Simulation summary

According to transition-state theory on rev-vdW-DF2//r2SCAN+rVV10, the reaction HfCp(NMe2)3 → C11H22HfN3* + H* (by C-H scission; HfCp(NMe2)3 = (cyclopentadienyl)tris(dimethylamido)hafnium) at a full inhibitor layer of CF3COOH (bound by CF3COOH → C2OF3* + O* + ½ H2; 3.4 per nm²) on clean W(110) surface (1.48 nm² cell, gas at 10 Pa) (remark: not checked against measurements; a product has no bond to the surface, and might desorb; with estimated vibrations) has a log10(k_−1/s⁻¹) for the reverse step at 250 °C of 7.4.

At the B2GP-PLYP-D3(BJ)//ωB97X-D3(BJ) level, the gas-phase dissociative ionization e⁻ + YCl2(OEt) → YCl(OEt) + Cl⁺ + 2 e⁻ (remark: not checked against measurements) shows an Eth (thermochemical, 0 K) of 18.12 eV.

According to RPBE on r2SCAN geometries, one impact of a neutral 5 eV Cl atom on clean Si(100)-p(2×2) with buckled dimers (incident along the normal, on a line that passes 1.79 Å from Si at the top and 0.84 Å from Si 1.4 Å below the top, slab at 0 K) (remark: not checked against measurements; one trajectory, not a mean) has a lasting energy change (of the relaxed slab holding the Cl and whatever left it, at rest, over the untouched slab and the free projectile) of -3.07 eV.

At the r2SCAN+rVV10 level, cation-codoped polar orthorhombic Hf₀.₅Zr₀.₅O₂ containing Gd (6.25% of cation sites) and Ta (6.25% of cation sites) (stress-free, one quasi-random Hf14Zr14Gd2Ta2O64 cell, uniform polarization reversal with the polar and spacer layers swapping roles) (remark: not checked against measurements; another path to the same state is lower) shows a polarization reversal barrier of 84.5 meV per formula unit.

According to optB88-vdW//rev-vdW-DF2, TiCp adsorbed on Al-terminated Al3Ti(110) (remark: the same calculation in rev-vdW-DF2 missed its lab check) has a formation energy referenced to solid Ti and gas-phase CH₄ and H₂ of 3.93 eV.

According to r2SCAN+rVV10 on rescaled rev-vdW-DF2 geometries, P in place of one Cu atom 4.1 Å below the Cu(111) surface (remark: the same calculation in rev-vdW-DF2 missed its lab check on pure metals) has a formation energy of substitutional P at the Cu site relative to PH₃(g) − 3/2 H₂(g) and Cu(s) of -0.05 eV.

According to transition-state theory on r2SCAN+rVV10, the reaction O-[C5H15N2Si]* + HfCl4 → O-HfCl3* + [C5H15N2Si]Cl at a full inhibitor layer of tris(dimethylamino)(methyl)silane (bound by SiMe(NMe2)3 + H* → SiC5H15N2* + C2H7N; 1.4 per nm²), less one molecule per cell, on a-SiO₂ (4.1 OH/nm²) (1.45 nm² cell, gas at 10 Pa) (remark: not checked against measurements; one patch of a glass that a learned potential made; the slab has a lower form; with estimated vibrations) has a common logarithm of the net per-site reaction rate in s⁻¹ at 150 °C, competition from other reactions ignored of -9.7, a common logarithm of the net per-site reaction rate in s⁻¹ at 250 °C, competition from other reactions ignored of -5.5 and a common logarithm of the net per-site reaction rate in s⁻¹ at 350 °C, competition from other reactions ignored of -4.3.

According to r2SCAN+rVV10, SiH2(NEt2)2 adsorbed on fluorinated monoclinic HfO2(-111), with 18.3 F per nm² (coverage 0.57 per nm², intact) (remark: the surface is metastable, as it has a lower form; a bond of the surface opens) has a surface deformation energy of 2.00 eV, a deformation energy of the adsorbate of 0.84 eV, an interaction energy of adsorbate and substrate frozen in their adsorbed geometries of -4.08 eV and a non-local van der Waals contribution to the adsorption energy of -0.48 eV.

According to DFT-r2SCAN, tetragonal CaGaN (calcium gallium nitride) in P4/nmm, tetragonal (r2SCAN structure) has a resistivity–mean free path product for transport along a, constant-λ approximation of 18.4 ×10⁻¹⁶ Ω m², a ρλ along the c axis at constant λ of 99.9 ×10⁻¹⁶ Ω m² and a resistivity scaling figure of merit ρλ (constant-λ approximation, from orientation-averaged σ) of 25.2 ×10⁻¹⁶ Ω m².

According to HSE06 on r2SCAN geometries, an In atom (bonded to 5 O at 2.04 to 2.30 Å) in amorphous InGaZnO4 of low density (5.53 g/cm³) (defect-free, quenched sample 7) (remark: such values missed their lab check, which had only other elements; a learned potential made the glass) has a ¹¹⁵In nuclear quadrupole coupling constant (C_Q) of -357 MHz.

At the r2SCAN-D4//ωB97X-D3(BJ) level, the gas-phase ion-pair formation e⁻ + AlCl2(OSiMe3) → AlCl(OSiMe3)⁺ (rearranged) + Cl⁻ + e⁻ (remark: not checked against measurements) shows an Eth (thermochemical, 0 K) of 8.14 eV.

According to r2SCAN-D4/SMD//B3LYP-D4, the aqueous cleavage of the Si-Si bond of Si(SiH3)(PH2)(OH)-SiH3 (a cluster model of silicon with phosphorus) by HF2⁻ (3 further explicit waters, etchant at 1 mol/L, associative path) (remark: this method missed its lab check) has a Gibbs energy of activation at 25 °C taken as the largest increase from the reactants or any preceding minimum of 73.3 kJ/mol and a log10 of the per-bond transition state theory rate in s⁻¹ at 25 °C in 1 M etchant of -0.1.